DFT results

ordered Cd0.2Hg0.4Zn0.4Te (No. 119), (100)-oriented surface, thickness t = 8.9 Å; vdW-DF3-opt2 (remark: doubtful: it includes the strain energy of another functional's geometry); surface energy per unit area 0.3 J/m^2